DFT results

Task: estimate the r²SCAN result for neodymium-doped wurtzite AlN (33.3% of cation sites) (cell and ions relaxed to zero stress, one Al32Nd16N48 SQS cell, single ferroelectric domain) (remark: the same calculation in r2SCAN+rVV10 missed its lab check).
Answer: piezoelectric constant d33 11.1 pm/V, piezoelectric constant d31 -5.8 pm/V, piezoelectric constant d15 -10.8 pm/V and piezoelectric constant d33,f of a clamped film (along c) 5.91 pm/V

Q: What does GGA-PBEsol give for column-ordered wurtzite AlN with dopants occupying complete c-axis columns (Mg on 25% and Zr on 25% of all cation sites) (monodomain state, Al24Mg12Zr12N48 cell at its equilibrium lattice parameters) (remark: the same calculation in r2SCAN+rVV10 missed its lab check)?
A: The piezoelectric constant d33 is 30.2 pm/V, the piezoelectric constant d31 is -10.7 pm/V, the piezoelectric constant d15 is -2.4 pm/V and the piezoelectric constant d33,f of a clamped film (along c) is 16.46 pm/V.